Task: estimate the PBEsol on HSE06 geometries result for the Mn-Ge pair (Mn_Ga–Ge_Ga) in α-GaN (charge +1, spin 2, about C1 symmetry, nucleus: Ga with 4 N at 1.93 to 1.95 Å, 3.21 Å from the atom with the most spin).
Answer: quadrupole coupling eQVzz/h of ⁶⁹Ga 2.47 MHz and net spin on the atom (in its Voronoi cell) 0.016 electrons

Task: estimate the PBEsol on HSE06 geometries result for the Y-Ga pair (Y_Hf–Ga_Hf) in ordered Hf0.5Zr0.5O2 (Pc, no. 7) (polar orthorhombic phase, Hf and Zr in alternate (001) planes, charge -1, spin 1/2, about C1 symmetry, nucleus: Ga with 6 O at 1.95 to 2.10 Å, part of the defect, 1.95 Å from the atom with the most spin) (remark: a lower, rearranged state exists; the sign means little, as η is near 1).
Answer: quadrupole coupling eQVzz/h of ⁶⁹Ga -14.4 MHz

Task: estimate the DD-PBE0 on HSE06 geometries result for the Ti-Be pair (Ti_Ga–Be_Ga) in monoclinic Ga2O3 (charge +1, spin 1/2, on the Ga site with 4 O at a mean 1.84 Å and the Ga site with 6 O at a mean 2.00 Å, about Cs symmetry, nucleus: Ga with 4 O at 1.82 to 1.86 Å, 3.24 Å from the atom with the most spin).
Answer: quadrupole coupling eQVzz/h of ⁶⁹Ga -16.5 MHz and net spin on the atom (in its Voronoi cell) -0.001 electrons

Q: What does DD-PBE0 on HSE06 geometries give for the Hf-Ga pair (Hf_Zr–Ga_Zr) in monoclinic ZrO2 (charge 0, spin 1/2, about C1 symmetry, nucleus: Ga with 6 O at 1.91 to 2.17 Å, part of the defect, 2.17 Å from the atom with the most spin) (remark: a lower, rearranged state exists)?
A: The quadrupole coupling eQVzz/h of ⁶⁹Ga is 24.1 MHz and the net spin on the atom (in its Voronoi cell) is -0.007 electrons.